Computed values

1. Ru substitutionals on Si sites at the (101) TB in C54 TiSi2, 1.24 solute atoms per nm², axes named a < b < c: PBEsol (remark: not checked against measurements) segregation energy from the same sort of site in bulk TiSi2 (negative if bound) at the most stable site -0.89 eV